Computed values

We ran PBEsol on HSE06 geometries on the Sc-S pair (Sc_Al–S_N) in aluminium nitride (AlN) (charge 0, spin 1/2, about Cs symmetry, nucleus: Al with 3 N at 1.85 to 1.87 Å and 1 S at 2.19 Å, 3.8 Å from the atom with the most spin) and found that its quadrupole coupling eQVzz/h of ²⁷Al is 9.52 MHz and its net spin on the atom (in its Voronoi cell) is 0.024 electrons.

When Y on Al's site next to Zr on Al's site in α-Al2O3 in R-3c (charge -1, spin 1, about C1 symmetry, nucleus: Al with 6 O at 1.73 to 2.05 Å, 3.64 Å from the atom with the most spin) is calculated with HSE06, the quadrupole coupling eQVzz/h of ²⁷Al is -11.1 MHz, the field-gradient asymmetry η is 0.31, the net spin on the atom (in its Voronoi cell) is 0.004 electrons, the net s spin on the atom (in its PAW sphere) is 0.002 electrons, the net p spin on the atom (in its PAW sphere) is 0.002 electrons and the net d spin on the atom (in its PAW sphere) is 0.001 electrons.